{"compound": "YAG (Al5Y3O12)", "space_group": "Ia-3d", "system": "point defect Ge(Al), 24d Wyckoff site, 4-fold oxygen coordination, average distance 1.77 Å, chemical potentials equal to those of the pure elements", "method": "rev-vdW-DF2 with HSE06 band edges", "remark": "not checked against measurements", "ΔHf (EF = E_VBM + Eg/2) [eV]": 3.67, "most stable charge state with the Fermi level at midgap [e]": 1}
{"compound": "InSb-I", "system": "point defect Ti(i), using elemental reference phases for the atomic chemical potentials", "method": "rev-vdW-DF2 with HSE06 band edges", "remark": "an unsure finite-size correction; a lower state may be missing; not checked against measurements", "ΔHf (EF = E_VBM + Eg/2) [eV]": 1.22, "most stable charge state with the Fermi level at midgap [e]": 3}
{"compound": "cristobalite-like GeSe2", "space_group": "I-42d", "system": "point defect Sn(Ge), using elemental reference phases for the atomic chemical potentials", "method": "r2SCAN+rVV10 with HSE06 band edges", "remark": "not checked against measurements", "ΔHf (EF = E_VBM + Eg/2) [eV]": -0.17, "most stable charge state with the Fermi level at midgap [e]": 0.00}
{"compound": "wurtzite GaN", "space_group": "P63mc", "system": "As on Ga's site, with the pure elements as reservoirs", "method": "r2SCAN with HSE06 band edges", "remark": "not checked against measurements", "ΔHf (EF = E_VBM + Eg/2) [eV]": 2.42, "most stable charge state with the Fermi level at midgap [e]": 2}
{"compound": "wurtzite ZnO", "space_group": "P63mc", "system": "Sc on Zn's site, with the pure elements as reservoirs", "method": "HSE", "remark": "a hybrid suits this metal reservoir poorly; not checked against measurements", "ΔHf (EF = E_VBM + Eg/2) [eV]": -5.39, "most stable charge state with the Fermi level at midgap [e]": 1, "ΔEf(q = +1) with the Fermi energy at the VBM [eV]": -6.67}
{"compound": "hexagonal GeO2", "system": "point defect F(O), using elemental reference phases for the atomic chemical potentials", "method": "rev-vdW-DF2 with HSE06 band edges", "remark": "not checked against measurements", "ΔHf (EF = E_VBM + Eg/2) [eV]": -0.62, "most stable charge state with the Fermi level at midgap [e]": 1}
{"compound": "alpha-Ga2O3", "space_group": "R-3c", "system": "C on Ga's site, with the pure elements as reservoirs", "method": "HSE", "remark": "not checked against measurements", "ΔHf (EF = E_VBM + Eg/2) [eV]": 3.38, "most stable charge state with the Fermi level at midgap [e]": 1, "ΔEf(q = +1) with the Fermi energy at the VBM [eV]": 1.06}
{"compound": "ceria (CeO2)", "system": "point defect B(Ce), using elemental reference phases for the atomic chemical potentials", "method": "rev-vdW-DF2 with HSE06 band edges", "remark": "not checked against measurements", "ΔHf (EF = E_VBM + Eg/2) [eV]": 7.26, "most stable charge state with the Fermi level at midgap [e]": -1}
{"compound": "cubic InP", "space_group": "F-43m", "system": "point defect K(i), using elemental reference phases for the atomic chemical potentials", "method": "rev-vdW-DF2 with HSE06 band edges", "remark": "a lower state may be missing; not checked against measurements", "ΔHf (EF = E_VBM + Eg/2) [eV]": 1.43, "most stable charge state with the Fermi level at midgap [e]": 1}
{"compound": "ZrHfO4", "space_group": "P21", "system": "point defect Cu(Zr), chemically ordered alloy, elemental reservoirs (Δμi = 0 for all species)", "method": "r2SCAN with HSE06 band edges", "remark": "not checked against measurements", "ΔHf (EF = E_VBM + Eg/2) [eV]": 9.25, "most stable charge state with the Fermi level at midgap [e]": -2}
{"compound": "2H-WSe2", "space_group": "P63/mmc", "system": "point defect Ti(W), using elemental reference phases for the atomic chemical potentials", "method": "HSE", "remark": "a hybrid suits this metal reservoir poorly; not checked against measurements", "ΔHf (EF = E_VBM + Eg/2) [eV]": -1.30, "most stable charge state with the Fermi level at midgap [e]": -1, "ΔEf(q = -1) with the Fermi energy at the VBM [eV]": -0.55, "ΔEf(q = -2) with the Fermi energy at the VBM [eV]": 0.27}
{"compound": "rutile SnO2", "space_group": "P42/mnm", "system": "Ce on Sn's site, with the pure elements as reservoirs", "method": "rev-vdW-DF2 with HSE06 band edges", "remark": "not checked against measurements", "ΔHf (EF = E_VBM + Eg/2) [eV]": -3.76, "most stable charge state with the Fermi level at midgap [e]": 0.00}
{"compound": "2H-WS2", "system": "point defect As(i), using elemental reference phases for the atomic chemical potentials", "method": "rev-vdW-DF2 with HSE06 band edges", "remark": "a lower state may be missing; not checked against measurements", "ΔHf (EF = E_VBM + Eg/2) [eV]": 4.64, "most stable charge state with the Fermi level at midgap [e]": -1}
{"compound": "c-BN", "system": "point defect O(N), using elemental reference phases for the atomic chemical potentials", "method": "HSE", "remark": "a lower state may be missing; not checked against measurements", "ΔHf (EF = E_VBM + Eg/2) [eV]": -0.06, "most stable charge state with the Fermi level at midgap [e]": 1, "ΔEf(q = +1) with the Fermi energy at the VBM [eV]": -2.95, "ΔEf(q = -1) with the Fermi energy at the VBM [eV]": 7.82}
{"compound": "AlIn3As4", "space_group": "P-43m", "system": "point defect Ti(i), chemically ordered alloy, elemental reservoirs (Δμi = 0 for all species)", "method": "r2SCAN+rVV10 with HSE06 band edges", "remark": "a lower state may be missing; not checked against measurements", "ΔHf (EF = E_VBM + Eg/2) [eV]": 0.89, "most stable charge state with the Fermi level at midgap [e]": 2}
{"compound": "hexagonal La2O3", "space_group": "P-3m1", "system": "Si on La's site, with the pure elements as reservoirs", "method": "r2SCAN with HSE06 band edges", "remark": "not checked against measurements", "ΔHf (EF = E_VBM + Eg/2) [eV]": 1.82, "most stable charge state with the Fermi level at midgap [e]": 1}
{"compound": "beta-Si3N4", "space_group": "P63/m", "system": "point defect B(N), Wyckoff 2c, CN = 3 (Si), d_avg = 1.73 Å, μi = μi(elemental phase)", "method": "r2SCAN with HSE06 band edges", "remark": "not checked against measurements", "ΔHf (EF = E_VBM + Eg/2) [eV]": 4.68, "most stable charge state with the Fermi level at midgap [e]": 0.00}
{"compound": "baddeleyite (ZrO2)", "system": "point defect Se(O), Wyckoff position 4e, coordinated by 3 Zr and 1 O at 2.21 Å on average, Δμi = 0 for all elements (elemental references)", "method": "HSE", "remark": "not checked against measurements", "ΔHf (EF = E_VBM + Eg/2) [eV]": 6.18, "most stable charge state with the Fermi level at midgap [e]": 0.00, "ΔEf(q = +4) with the Fermi energy at the VBM [eV]": -2.20, "ΔEf(q = +2) with the Fermi energy at the VBM [eV]": 1.35, "ΔEf(q = 0) with the Fermi energy at the VBM [eV]": 6.18}
{"compound": "HfSiO4", "space_group": "I41/amd", "system": "point defect B(i), using elemental reference phases for the atomic chemical potentials", "method": "HSE", "remark": "a lower state may be missing; not checked against measurements", "ΔHf (EF = E_VBM + Eg/2) [eV]": 2.57, "most stable charge state with the Fermi level at midgap [e]": 3, "ΔEf(q = +3) with the Fermi energy at the VBM [eV]": -8.25, "ΔEf(q = +1) with the Fermi energy at the VBM [eV]": 0.63, "ΔEf(q = -1) with the Fermi energy at the VBM [eV]": 11.06, "ΔEf(q = -2) with the Fermi energy at the VBM [eV]": 16.93}
{"compound": "monoclinic HfO2", "system": "point defect Co(Hf), using elemental reference phases for the atomic chemical potentials", "method": "HSE", "remark": "a hybrid suits this metal reservoir poorly; not checked against measurements", "ΔHf (EF = E_VBM + Eg/2) [eV]": 7.22, "most stable charge state with the Fermi level at midgap [e]": -2, "ΔEf(q = +1) with the Fermi energy at the VBM [eV]": 9.47, "ΔEf(q = 0) with the Fermi energy at the VBM [eV]": 9.92, "ΔEf(q = -1) with the Fermi energy at the VBM [eV]": 10.75, "ΔEf(q = -2) with the Fermi energy at the VBM [eV]": 12.90}
{"compound": "sinoite (Si2ON2)", "system": "point defect P(i), using elemental reference phases for the atomic chemical potentials", "method": "rev-vdW-DF2 with HSE06 band edges", "remark": "a lower state may be missing; not checked against measurements", "ΔHf (EF = E_VBM + Eg/2) [eV]": 4.53, "most stable charge state with the Fermi level at midgap [e]": -1}
{"compound": "B-Ta2O5", "space_group": "C2/c", "system": "point defect C(O), 8f position, 2-fold Ta coordination at mean distance 1.92 Å, μi set to the elemental phases", "method": "r2SCAN with HSE06 band edges", "remark": "an unsure finite-size correction; not checked against measurements", "ΔHf (EF = E_VBM + Eg/2) [eV]": 4.66, "most stable charge state with the Fermi level at midgap [e]": 6}
{"compound": "In4AsP3", "space_group": "P-43m", "system": "interstitial Mo, an ordered alloy, with the pure elements as reservoirs", "method": "rev-vdW-DF2 with HSE06 band edges", "remark": "a lower state may be missing; not checked against measurements", "ΔHf (EF = E_VBM + Eg/2) [eV]": 3.67, "most stable charge state with the Fermi level at midgap [e]": 2}
{"compound": "Zn2SnO4", "space_group": "P4122", "system": "Ga on Zn's site, on the 4a site with 6 O neighbours at a mean 2.13 Å, with the pure elements as reservoirs", "method": "HSE", "remark": "not checked against measurements", "ΔHf (EF = E_VBM + Eg/2) [eV]": -1.93, "most stable charge state with the Fermi level at midgap [e]": 1, "ΔEf(q = +1) with the Fermi energy at the VBM [eV]": -3.60}